Calculated properties

LDA predicts that AlN (wurtzite), Er content 4.17% of cation sites (zero stress, one Al46Er2N48 special quasirandom structure (SQS)) (remark: the same calculation in r2SCAN+rVV10 missed its lab check) has a square of the thickness-mode electromechanical coupling factor kt of 8.9 %. harmonic transition-state theory on rev-vdW-DF2 predicts that cyclo[C(CHCH3)CHCHCHCH]_ad + O_ad → cyclo[C(CHCH2)CHCHCHCH]_ad + OH_ad on the (211) surface of Ir (remark: this method missed its lab check on barriers) has a log10 of the forward rate coefficient in s⁻¹ per surface site at 200 °C, for unit coverages of the reactants of 0.2, a log10 of the forward rate coefficient in s⁻¹ per surface site at 300 °C, for unit coverages of the reactants of 2.4, a log10 of the forward rate coefficient in s⁻¹ per surface site at 400 °C, for unit coverages of the reactants of 4.0 and a log10 of the reverse rate constant in s⁻¹ at 300 °C, per site at unit coverages of 0.2. transition-state theory on HSE06-D3(BJ)//r2SCAN+rVV10 gives the reaction N-Hf(NH2)2(NMe2)* + NH3 → N-Hf(NH2)3* + HNMe2 (co-reactant's ligand exchange; following N-H* + Hf(NMe2)4 → N-Hf(NMe2)3* + HNMe2 and then N-Hf(NMe2)3* + NH3 → N-Hf(NH2)(NMe2)2* + HNMe2 and then N-Hf(NH2)(NMe2)2* + NH3 → N-Hf(NH2)2(NMe2)* + HNMe2; the grafted Hf is bonded to one N, one NH and one NH2 of the surface) on β-Si3N4(0001) surface with 6.0 NH2/nm² and 6.0 NH/nm² (1.50 nm² simulation cell) (remark: r2SCAN+rVV10 missed its lab check on barriers; the products lie above the transition state) a log₁₀ of the first-order rate constant for reaction from the adsorbed state, in s⁻¹, at 300 °C of 6.5 and a log₁₀ of the first-order rate constant for reaction from the adsorbed state, in s⁻¹, at 400 °C of 7.4. HSE06 ΔSCF on r2SCAN+rVV10 geometries predicts that a Zr atom (in C6H17N2OZr; bonded to 2 N and O, and to 2 O of the surface) of the adsorbed product of the step O-Zr(NEtMe)3* + H2O → O-Zr(NEtMe)2(OH)* + HNEtMe (earlier: Zr(NEtMe)4 binds at O-H and loses NEtMe as HNEtMe) on am-InGaZnO4 with a surface OH concentration of 6.9 per nm² (surface concentration Γ = 0.86 nm⁻²) (remark: its lab check passed, but had no case like this; one small patch, and a learned potential made the glass; the surface is metastable, as it has a lower form; its calibration, in a metal, may not carry over; the product may have lower forms; less sure for a transition metal in a compound) has a Zr 3d5/2 core-level binding energy (CLBE, from the surface's pre-adsorption vacuum level, aligned to one measured peak) of 185.83 eV. RPBE//rev-vdW-DF2 gives Si-terminated PtSi(011) slab (axes b < a < c) carrying adsorbed Pt(CH2)(CH3)(CO)2 (remark: the same calculation in rev-vdW-DF2 missed its lab check) a formation energy w.r.t. Pt(s) + CH4(g) + H2O(g) + H2(g) of 5.74 eV. r2SCAN+rVV10 predicts that adsorbed SF4 on unpassivated Ge(100) with a p(2×2) buckled-dimer reconstruction (adsorbed without dissociation, 0.78/nm²) (remark: at best metastable, as a reacted form is lower in r2SCAN+rVV10) has an E_def,surf of 0.05 eV, an adsorbate contribution to the deformation energy of 0.17 eV, an interaction energy (E_int) of the distorted fragments, adsorbate and surface of -0.77 eV, an E_ads,nl (nonlocal dispersion part of the adsorption energy) of -0.27 eV, a change in zero-point energy upon adsorption of -0.01 eV and a maximum harmonic frequency of the adsorbate of 789 cm-1. r2SCAN-D4/SMD//B3LYP-D4 predicts that the aqueous cleavage of the Ga-As bond of Ga(OH)2(H2O)-AsH2 (a cluster model of GaAs) by OH⁻ (4 further explicit waters, etchant at 1 mol/L, hydrolysis) (remark: this method missed its lab check; no saddle was found, so a constrained structure stands in for it; includes the metal's uptake of water; the metal may hold too few waters) has a relative Gibbs free energy of TS1 (Ga-O bond making, Ga-As bond breaking, 25 °C, separated reactants = 0) of 24.5 kJ mol⁻¹. r2SCAN with semicore states predicts that an In atom (bonded to 5 O at 2.02 to 2.19 Å) in amorphous In2O3 (pristine structure from quench run 4) (remark: such values missed their lab check, which had only other elements; a learned potential made the glass; the sign means little, as η is near 1) has a quadrupole coupling constant C_Q of ¹¹⁵In of 196 MHz. HSE06 on r2SCAN geometries predicts that the recoil ejection of GeCl from the surface of Si0.5Ge0.5(100)-(2×1), with one Cl on each dimer atom (kick 25° from the outward normal at a random open azimuth to the group GeCl as a whole, which has 2 Ge-Ge and 1 Ge-Si bonds to the surface and whose Ge lies 2.05 Å below the highest atom, 1.22 nm² cell at 0 K) (remark: not checked against measurements) has a frozen-geometry removal energy E_rem of neutral GeCl of 5.11 eV. r²SCAN predicts that rock salt GaN with Ge on 18.8% of the cation sites and compensating vacancies on 6.25% of the cation sites (stress-free, one quasi-random Ga36Ge9N48 cell) (remark: the same calculation in r2SCAN+rVV10 missed its lab check) has an energy relative to the wurtzite phase of 731.3 meV per formula unit. scalar-relativistic r2SCAN predicts that an isolated neutral Ar–Hg atom pair (putative electronic ground state) has a HOMO energy at 0.3 Å of -4.30 eV, a HOMO energy at 0.35 Å of -3.89 eV, a HOMO energy at 0.4 Å of -3.53 eV, a HOMO energy at 0.45 Å of -2.78 eV, a HOMO energy at 0.5 Å of -2.17 eV and a HOMO energy at 0.6 Å of -2.73 eV. PBEsol ΔSCF on r2SCAN+rVV10 geometries predicts that an O atom (bonded to C; one of 3 alike) of intact adsorbed Co(CO)3(NO) on uncovered (111) face of CoSi2 with a terminal silicon–cobalt–silicon trilayer (surface concentration Γ = 0.91 nm⁻²) (remark: not checked against measurements; at best metastable, as a reacted form is lower) has a ΔBE(O 1s) vs. O bonded to C in Co(CO)3(NO)(g) (adsorbate-free surface work function Φ added) of -2.00 eV.